Simulation summary

Compound & Space group & Method & Result \\
\hline
SrPd$_{12}$B$_{6}$ & #166 & r²SCAN & V$_{zz}$(Sr) -2.21 ×10²¹ V/m²; η of the EFG at Sr 0.00; magnitude of the Sr quadrupole coupling constant 16.3 MHz; highest-frequency Sr NQR line 2.71 MHz; V$_{zz}$(B) 0.69 ×10²¹ V/m²; η of the EFG at B 0.30 \\
La2Ni7Ga12 & P-6 & r²SCAN & N(E$_{F}$) 0.27 per eV per atom \\
FeZn$_{2}$Ga & #139 & r²SCAN & computed VBM–CBM gap 0.00 eV \\
YMg$_{7}$ & #225 & r²SCAN & magnetization M 0.22 μB/atom \\
Sr$_{3}$AlP$_{3}$ & #64 & r2SCAN+rVV10 & average Bader volume of Sr 20.3 Å^3; average Bader volume of Al 6.2 Å^3; average Bader volume of P 39.5 Å^3 \\
Hf$_{8}$MnPt$_{2}$ & #12 & r²SCAN & mean atomic volume 20.0 Å3/atom \\
Ag$_{3}$BiSe$_{3}$ & #161 & r2SCAN+rVV10 & average QTAIM charge of Ag 0.31 e; average QTAIM charge of Bi 1.03 e; average QTAIM charge of Se -0.65 e \\
Cu2AgZn & Pmmn & r²SCAN & d$_{NN}$(Cu–Zn) 2.56 angstrom; d$_{NN}$(Ag–Zn) 2.66 angstrom \\
MnPtCu4 & C2/m & r²SCAN & manganese 3d occupation number per atom 5.5; centroid of the occupied Mn 3d PDOS (E$_{F}$ = 0) -3.28 eV; platinum 5d occupation number per atom 9.2; centroid of the occupied Pt 5d PDOS (E$_{F}$ = 0) -3.56 eV; copper 3d occupation number per atom 9.8; centroid of the occupied Cu 3d PDOS (E$_{F}$ = 0) -3.04 eV \\
Rb3AgMg2Cl8 & P-3m1 & r2SCAN+rVV10 & energy separation between the two highest valence bands 0.00 eV \\
CaBi$_{2}$ScO$_{6}$ & #146 & r²SCAN & energy separation between the spin-up and spin-down valence band maxima 0.25 eV; opposite-spin CBM relative to the overall CBM 3.34 eV \\
ZrTi$_{2}$In$_{4}$ & #139 & r²SCAN & mean atomic volume 20.8 Å3/atom \\
BaRh2B2N & I4/mmm & r²SCAN & V$_{zz}$(Ba) 2.55 ×10²¹ V/m²; η of the EFG at Ba 0.00; magnitude of the Ba quadrupole coupling constant 14.5 MHz; highest-frequency Ba NQR line 7.27 MHz; V$_{zz}$(Rh) 10.0 ×10²¹ V/m²; η of the EFG at Rh 0.00 \\
CsRb$_{2}$K$_{3}$Cl$_{6}$ & #12 & r2SCAN+rVV10 & average Bader volume of Cs 38.0 Å^3; average Bader volume of Rb 29.0 Å^3; average Bader volume of K 21.8 Å^3; average Bader volume of Cl 39.6 Å^3 \\
Fr2UCl6 & P-3m1, trigonal & r2SCAN+U & E$_{hull}$ 0.0 meV per atom; density 4.77 g/cm^3 \\
Ba$_{2}$SrGe$_{12}$O$_{27}$ & #5 & r²SCAN & stiffness coefficient c$_{46}$ 6.3 GPa \\
Ca$_{2}$Pt$_{6}$BP & #59 & r²SCAN & ħω_p (intraband, unscreened) 2.92 eV; lowest unscreened intraband plasma energy over electric-field directions 2.63 eV; energy of the lowest-lying plasmon 13.30 eV; Q$_{LSP}$ (−ε′/ε″) at 633 nm 0.13; solar absorptance at zero transmittance 43 %; luminous transmittance T$_{lum}$ for a 10 nm thin film 30 % \\
Sr$_{2}$FeScO$_{5}$ & #36 & r2SCAN+U & shear modulus 62.0 GPa; Young's modulus E 157 GPa; Poisson's coefficient ν 0.26; density 4.91 g/cm^3; K 108 GPa; universal elastic anisotropy (A$_{U}$) 0.22 \\
La$_{3}$Pd$_{2}$B$_{2}$N$_{3}$ & #139 & r²SCAN & ħω_p (intraband, unscreened) 4.03 eV; lowest unscreened intraband plasma energy over electric-field directions 3.14 eV; energy of the lowest-lying plasmon 11.30 eV; solar absorptance at zero transmittance 55 %; luminous transmittance T$_{lum}$ for a 10 nm thin film 63 %; spectral width of the hyperbolic regime 0.00 eV \\
AgTe & #12 & r2SCAN+rVV10 & imaginary dielectric function ε$_{2}$ (interband only) at 0.5 eV 22; imaginary dielectric function ε$_{2}$ (interband only) at 0.75 eV 9.3; imaginary dielectric function ε$_{2}$ (interband only) at 1 eV 5.1; imaginary dielectric function ε$_{2}$ (interband only) at 1.25 eV 3.9; imaginary dielectric function ε$_{2}$ (interband only) at 1.5 eV 2.9; imaginary dielectric function ε$_{2}$ (interband only) at 2 eV 3.4 \\
Ca$_{2}$Pt$_{7}$GaSi$_{3}$ & #119 & r²SCAN & magnitude of the Ga quadrupole coupling constant 3.53 MHz; highest-frequency Ga NQR line 1.77 MHz \\
Ca2ScMoO6 & P21/c & r2SCAN+U & scandium 3d occupation number per atom 1.2; occupied Sc 3d band center relative to the valence band maximum -4.24 eV; molybdenum 4d occupation number per atom 3.5; occupied Mo 4d band center relative to the valence band maximum -5.18 eV; oxygen 2p occupation number per atom 5.1; occupied O 2p band center relative to the valence band maximum -3.74 eV \\
MnPdIrO6 & P-31c & r2SCAN+U & shear modulus 59.6 GPa; Young's modulus E 151 GPa; Poisson's coefficient ν 0.27; density 7.65 g/cm^3; K 99.3 GPa; universal elastic anisotropy (A$_{U}$) 1.4 \\
Na$_{2}$TlCeI$_{6}$ & #146 & r2SCAN+U & average QTAIM charge of Na 0.87 e; average QTAIM charge of Tl 0.63 e; average QTAIM charge of Ce 1.88 e; average QTAIM charge of I -0.71 e \\